Calculated properties

At the r²SCAN+rVV10 level, a substrate-free ZrO$_{2}$ film 3 cation layers thick, cut parallel to the (110) plane of the tetragonal P42/nmc crystal (bare slab, Miller indices for a 3.6 × 3.6 × 5.2 Å cell) (remark: not checked against measurements; the film left that phase as it relaxed, and what it became depends on the search) shows a mean cation Bader charge Q$_{B}$ in cation layer 1 from the surface, averaged over the upper and lower faces of 2.60 e and a mean cation Bader charge Q$_{B}$ in cation layer 2 from the surface, averaged over the upper and lower faces of 2.66 e. At the r²SCAN+rVV10 level, an M-phase (P21/c) Hf$_{0.5}$Zr$_{0.5}$O$_{2}$ (100) film with 6 layers of metal ions and vacuum on both sides (clean slab, biaxial strain ε = +3%, Hf planes alternating with Zr planes) (remark: not checked against measurements) shows a mean cation Bader charge Q$_{B}$ in cation layer 1 from the surface, averaged over the upper and lower faces of 2.57 e, a mean cation Bader charge Q$_{B}$ in cation layer 2 from the surface, averaged over the upper and lower faces of 2.65 e and a mean cation Bader charge Q$_{B}$ in cation layer 3 from the surface, averaged over the upper and lower faces of 2.66 e. According to r²SCAN+rVV10, a free-standing (111) film of 4 cation layers cut from polar orthorhombic (Pca21) HfO2 (polar axis c, with 1 × (F⁻ added on the positive face and O replaced by F on the negative face) per 45 Å² cell) (remark: not checked against measurements) has a cation Bader charge averaged over cation layer 1 (layer 1 at the positive polar face) of 2.65 e, a cation Bader charge averaged over cation layer 2 (layer 1 at the positive polar face) of 2.66 e, a cation Bader charge averaged over cation layer 3 (layer 1 at the positive polar face) of 2.67 e and a cation Bader charge averaged over cation layer 4 (layer 1 at the positive polar face) of 2.65 e.